DFT results

aqueous conversion of [Mo(H3SiO4)(OH)3(H2O)] (trigonal bipyramidal, triplet, ligand bound by 1 O, protonated at O ×3) to [MoO(H3SiO4)(OH)(H2O)3] (octahedral, singlet, ligand bound by 1 O, protonated at O ×3), balanced by liquid water; ligand, in any protonation state: silicate | PBE0-D3(BJ)/SMD//B3LYP-D4 with no outer waters (remark: not checked against measurements) | change in standard Gibbs free energy at 25 °C 59.5 kJ/mol
polar Pca2_1 Hf<sub>0.5</sub>Zr<sub>0.5</sub>O<sub>2</sub>(001) slab between the Ti faces of two TiN(111) electrodes shorted together, 8 cation planes thick, ordered alloy, rock-salt TiN strained to fit the film, abrupt single-domain model, polarization counted from cubic fluorite, with 1/6 O removed for each outermost cation at its top interface, at the bottom electrode | r²SCAN+rVV10 (remark: this method missed its lab check; a band edge is near the Fermi level in r2SCAN+rVV10, so carriers may spill into the film; includes any change in the interface's bonding) | λ<sub>eff</sub> 0.042 Å